Calculated properties

With PET-OMat-S (machine-learned potential), we obtain for CaLaMn4Ge4 [P4/mmm] (remark: without LO-TO splitting) a highest phonon wavenumber at q = 0 (without LO–TO splitting) of 277 1/cm.
Calculations on Hf3PtSe8 [P1] with M06-SX yield a theoretical lowest direct bandgap of 1.381 eV.
Calculations on BaSr4O5 [C2/m] with PET-MAD-S 1.6 (machine-learned potential) yield a lowest zone-centre optic mode frequency (negative when imaginary) of 76.93 1/cm.
Calculations on MnCoSn [I4mm] with AM05 (remark: doubtful: it includes the strain energy of another functional's geometry) yield a heat of formation of 0.2 eV/atom.
With EV93, we obtain for P8Te9 [R-3m] a DOS near E_F (about ±0.4 eV) of 0.262 states/eV per atom.
Calculations on UHg2 [P6/mmm] (+2.4% biaxial strain in the (0001) plane) with PBEsol (remark: without LO-TO splitting) yield a highest phonon wavenumber at q = 0 (without LO–TO splitting) of 105 1/cm.
Calculations on Co2S [Cmcm] (shear strain of +1.5% between the [001] and [100] directions) with r2SCAN+D3(BJ) yield a DOS near E_F (about ±0.2 eV) of 0.854 states/eV per atom, a strain energy of 1.244 meV per atom and a stress in shear of 1.941 GPa.
Calculations on Ta2Ti2BiSb [I4mm] with vdW-DF-cx yield a DOS near E_F (about ±0.2 eV) of 0.625 states/eV per atom.
With QSGW, we obtain for Al6Si5 [R-3c] (-1% [0001] uniaxial strain) a theoretical lowest direct bandgap of 1.415 eV.
Calculations on Ru4CoAl5 [P4/mmm] with PBEsol yield a volume of 13 Å^3/atom.
Calculations on Cu4ReTe3Se [Cm] with SOGGA11 (remark: doubtful: it includes the strain energy of another functional's geometry) yield a heat of formation of 0.1 eV/atom.
With optB88-vdW, we obtain for carbon diselenide (CSe2) [Pa-3] a K_0 of 11 GPa.